Simulation summary

Within transition-state theory on rev-vdW-DF2//r2SCAN+rVV10, the reaction SiH2Cl2(g) + H* → SiHCl2* + H2(g) (exchange with a surface group; the two bonds swap partners) at a surface Sn atom next to Ge on H-passivated Ge(001)-(2×1) (slab model with a 2.56 nm² lateral cell) (remark: not checked against measurements; a lower path may exist) is found to have a log rate (base 10, s⁻¹ per free site) with the gas at 1 Torr as the initial state, at 300 °C of -13.8, a log rate (base 10, s⁻¹ per free site) with the gas at 1 Torr as the initial state, at 400 °C of -11.4, a log rate (base 10, s⁻¹ per free site) with the gas at 1 Torr as the initial state, at 500 °C of -9.7, a log10 k (s⁻¹) for barrier crossing from the adsorbed state, 300 °C of -4.6, a log10 k (s⁻¹) for barrier crossing from the adsorbed state, 400 °C of -2.0 and a log10 k (s⁻¹) for barrier crossing from the adsorbed state, 500 °C of -0.1.
Within transition-state theory on HSE06-D3(BJ)//r2SCAN+rVV10 with a ωB97M-V cluster correction, the etch step (*N)2SiF2 + HF(g) → (*N)SiF3 + *NH (HF breaking the Si-N back bond, with a neighbouring group of the surface as the proton's relay; once the site has reacted with 1 HF) on NH2/NH-terminated β-Si3N4(10-10) (4.5 NH2/nm², 4.5 NH/nm²) (simulation box with 1.32 nm² in-plane area) (remark: r2SCAN+rVV10 missed its lab check on barriers) is found to have a log10 of the rate of passage through the TS in s⁻¹ per free site from the gas-phase reactant at 1 Torr and 250 °C of -4.7, a log10 of the rate of passage through the TS in s⁻¹ per free site from the gas-phase reactant at 1 Torr and 600 °C of -1.6, a log₁₀ of the surface reaction rate constant k (s⁻¹) from the adsorbed state at 25 °C of -13.9, a log₁₀ of the surface reaction rate constant k (s⁻¹) from the adsorbed state at 250 °C of -2.5 and a log₁₀ of the surface reaction rate constant k (s⁻¹) from the adsorbed state at 600 °C of 3.5.
Within transition-state theory on RPBE//r2SCAN+rVV10, the etch step (*Si)2(*SiH)Si(NH2) + HCl(g) → (*Si)2SiCl(NH2) + *SiH2 (HCl breaking the Si-Si dimer bond) on slab of Si(100)-(2×1) with one NH2 and one H bonded to every dimer, NH2 lining one side of the row and H the other (simulation box with 1.18 nm² in-plane area) (remark: r2SCAN+rVV10 missed its lab check on barriers; a higher saddle may lie on the way) is found to have a log10 of the rate of passage through the TS in s⁻¹ per free site from the gas-phase reactant at 1 Torr and 250 °C of -7.5 and a log10 of the rate of passage through the TS in s⁻¹ per free site from the gas-phase reactant at 1 Torr and 600 °C of -3.2.
The reaction B(CH3)3(g) → B(CH3)2* + CH3* (dissociative adsorption) at two neighbouring top atoms (bare C and bare C) on otherwise H-terminated diamond (111) surface (slab model with a 0.88 nm² lateral cell) was studied in transition-state theory on r2SCAN+rVV10 (remark: this method missed its lab check on barriers; a spin crossing wasn't calculated; a structure isn't fully relaxed; its electronic state is in doubt), where its log rate (base 10, s⁻¹ per free site) with the gas at 1 Torr as the initial state, at 700 °C equals -1.5, its log rate (base 10, s⁻¹ per free site) with the gas at 1 Torr as the initial state, at 900 °C equals -1.3 and its log rate (base 10, s⁻¹ per free site) with the gas at 1 Torr as the initial state, at 1100 °C equals -1.2.